Computed values

| Compound | Case | Method | Remark | Result |
|---|---|---|---|---|
| Mo(110) surface under thermal ALD of Mo with MoBr4, O2 and H2 supplied in turn | doses: 10 Pa for 2 s then 100 Pa for 10 s then 100 Pa for 10 s, with 5 s purges | a mean-field microkinetic model on RPBE//rev-vdW-DF2 (worse than guessing on published processes) | this model missed its lab check; saturation is unsure, as dense layers rebuild the surface; no growth of Mo; that may be false, as this functional puts deposition too far uphill | net growth per cycle of molybdenum at a deposition temperature of 200 °C 0.00 atoms/nm²; net growth per cycle of molybdenum at a deposition temperature of 300 °C 0.00 atoms/nm² |
| thermal ALD of MoSi2 on Si-terminated tetragonal MoSi2(112) from Mo(CO)6, then SiH3N(CH3)2 | doses: 10 Pa for 2 s then 100 Pa for 10 s, with 5 s purges | a mean-field microkinetic model on optB88-vdW//rev-vdW-DF2 (worse than guessing on published processes) | this model missed its lab check; the model has no sink for the precursor's carbon, so any that stays limits growth; saturation is unsure, as dense layers rebuild the surface; no growth of MoSi2; that may be false, as this functional puts deposition too far uphill | net growth per cycle of molybdenum at a deposition temperature of 200 °C 0.00 atoms/nm²; net growth per cycle of silicon at a deposition temperature of 200 °C 0.00 atoms/nm² |
| thermal ALD of Mo3Si on Si-terminated Mo3Si(110) from MoO2Br2, then SiH4 | doses: 10 Pa for 2 s then 100 Pa for 10 s, with 5 s purges | a mean-field microkinetic model on optB88-vdW//rev-vdW-DF2 (worse than guessing on published processes) | this model missed its lab check; some by-products' volatility is assumed; saturation is unsure, as dense layers rebuild the surface; no growth of Mo3Si, with solid SiO2 favoured; that may be false, as this functional puts deposition too far uphill; not yet steady | net growth per cycle of molybdenum at a deposition temperature of 100 °C 0.0054 atoms/nm²; net growth per cycle of silicon at a deposition temperature of 100 °C 0.011 atoms/nm² |